Relaxed structures from a DFT study of Pt(MeCp)Me3 adsorbed on bare Si(100), with buckled dimers (p(2×2))

They can include metastable forms and reference structures, such as a clean host or a free molecule. Learned potentials proposed many of the starting structures, and made any amorphous part.

A slab (C9H32PtSi56), relaxed in r2SCAN+rVV10 with the first 32 atoms held:
98
Lattice="10.8715 0 0 0 10.8715 0 0 0 30" pbc="T T F"
H 0.814 0.797 5.007
H 6.227 0.815 5
H 1.92 1.904 5.007
H 7.338 1.927 5
H 3.515 3.532 5.007
H 8.969 3.509 5
H 4.622 4.638 5.007
H 10.08 4.62 5
H 6.25 6.233 5.007
H 0.791 6.251 5
H 7.356 7.339 5.007
H 1.903 7.362 5
H 3.533 8.945 5
H 8.951 8.968 5.007
H 4.644 10.056 5
H 10.057 10.074 5.007
Si 0 0 5.929
Si 5.436 0 5.929
Si 2.718 2.718 5.929
Si 8.154 2.718 5.929
Si 0 5.436 5.929
Si 5.436 5.436 5.929
Si 2.718 8.154 5.929
Si 8.154 8.154 5.929
Si 4.077 1.359 7.287
Si 9.513 1.359 7.287
Si 1.359 4.077 7.287
Si 6.795 4.077 7.287
Si 4.077 6.795 7.287
Si 9.513 6.795 7.287
Si 1.359 9.513 7.287
Si 6.795 9.513 7.287
Si 8.143 0.009 8.649
Si 5.477 2.681 8.643
Si 10.826 2.766 8.641
Si 2.704 5.448 8.645
Si 8.175 5.415 8.639
Si 0.034 8.114 8.646
Si 5.397 8.195 8.638
Si 2.724 10.866 8.648
Si 1.327 1.385 9.909
Si 4.094 4.062 9.91
Si 6.783 6.803 9.884
Si 9.514 9.48 9.924
Si 6.821 1.353 10.091
Si 9.502 4.095 10.107
Si 1.368 6.773 10.092
Si 4.063 9.531 10.087
Si 10.859 -0.001 11.236
Si 2.717 2.718 11.239
Si 5.467 5.423 11.21
Si 8.165 8.094 11.238
Si 5.437 0.011 11.481
Si 8.154 2.724 11.515
Si 0.005 5.44 11.521
Si 2.71 8.161 11.479
Si 6.675 4.129 12.746
Si 4.183 6.752 12.698
Si 6.847 9.413 12.704
Si 1.221 9.52 12.745
Si 9.668 1.376 12.781
Si 4.085 1.502 12.755
Si 1.36 3.927 12.78
Si 9.487 6.906 12.786
Si 2.033 0.693 13.503
Si 3.432 4.696 13.505
Si 8.905 10.172 13.497
Si 7.678 5.909 13.943
Si 5.993 7.603 13.973
Si 0.458 2.271 14.232
Si 5.037 3.142 14.184
Si 10.463 8.579 14.194
H 4.341 9.908 14.961
H 3.078 8.65 15.113
H 6.505 10.145 15.521
C 3.936 9.118 15.598
H 8.155 4.371 15.785
C 7.897 5.438 15.818
H 3.67 5.604 15.925
H 7.826 9.008 15.922
Pt 5.349 7.737 16.147
C 6.796 9.3 16.149
H 9.928 6.354 16.25
H 5.784 4.993 16.502
C 8.888 6.276 16.534
H 3.599 9.563 16.542
C 6.632 5.656 16.581
C 3.728 6.452 16.621
H 2.764 6.965 16.598
H 6.763 9.632 17.195
H 3.862 6.014 17.618
C 6.889 6.566 17.591
C 8.299 6.944 17.555
H 10.018 7.951 18.32
H 6.233 6.769 18.433
H 8.528 8.893 18.413
C 8.946 7.888 18.505
H 8.793 7.57 19.54

The free adsorbate (C9H16Pt), relaxed in r2SCAN+rVV10:
26
C9H16Pt
Pt -0.447 -0.024 -0.25
C 1.717 -0.722 -0.751
C 1.644 -0.562 0.666
C 2.443 0.392 1.485
C 0.687 -1.492 1.158
C 0.182 -2.246 0.046
C 0.819 -1.772 -1.123
H 2.367 -0.172 -1.414
H 3.413 -0.042 1.738
H 1.934 0.636 2.417
H 2.628 1.321 0.945
H 0.414 -1.623 2.194
H -0.554 -3.033 0.095
H 0.644 -2.127 -2.127
C -1.274 0.689 -1.995
H -1.71 -0.148 -2.544
H -0.491 1.152 -2.597
H -2.053 1.424 -1.799
C -2.396 -0.095 0.412
H -2.4 -0.429 1.45
H -2.958 -0.802 -0.2
H -2.876 0.882 0.353
C -0.444 1.935 0.372
H 0.433 2.43 -0.05
H -1.337 2.471 0.054
H -0.386 1.956 1.462
